Simulation summary

| formula | symmetry | case | method | remark | result |
|---|---|---|---|---|---|
| SrBe2N2 | I4/mcm | Eu atom occupying a Sr lattice site | r2SCAN with HSE06 band edges | - | photoluminescence linewidth at 300 K for recombination of a conduction-band electron with the defect in charge state +1 0.45 eV |
| YAG (Y3Al5O12) | Ia-3d | Al self-interstitial | r2SCAN with HSE06 band edges | further charges may be stable | emission FWHM at 300 K for hole capture in charge state +2 0.92 eV |